First-principles data

| Crystal | Space group | Case | Functional | Density of states within about 0.4 eV of the Fermi level [states/eV per atom] |
|---|---|---|---|---|
| TaWMo2P4 | Amm2, No. 38 | P-site S (next to 3 Mo, 1 Ta and 2 W), doped with 8.33% sulfur | PBE | 0.461 |